{"compound": "SiC3H9Cl", "space_group": "No. 11", "method": "HSE06 hybrid DFT", "theoretical smallest valence-to-conduction band separation at the same k-point [eV]": 7.31, "theoretical energy gap including spin-orbit interaction [eV]": 7.31}
{"compound": "Sr2NiIr3Sn4", "space_group": "No. 115", "method": "r2SCAN meta-GGA", "DOS(EF) (with SOC) [per eV per atom]": 0.69}
{"compound": "SrSiTeO6", "space_group": "No. 163", "method": "r2SCAN meta-GGA", "Si 3p orbital occupancy per atom": 0.8, "Si 3p-band center vs. VBM (occupied states) [eV]": -4.22, "Te 5s orbital occupancy per atom": 0.7, "Te 5s-band center vs. VBM (occupied states) [eV]": -9.10, "Te 5p orbital occupancy per atom": 1.3, "Te 5p-band center vs. VBM (occupied states) [eV]": -4.87}
{"compound": "Ag2Au8Ga", "space_group": "No. 12", "method": "r2SCAN meta-GGA", "Ag 4d projected DOS at the Fermi level (states/eV per Ag atom)": 0.050, "Au 5d projected DOS at the Fermi level (states/eV per Au atom)": 0.080, "Ga 4s projected DOS at the Fermi level (states/eV per Ga atom)": 0.19, "Ga 4p projected DOS at the Fermi level (states/eV per Ga atom)": 0.37}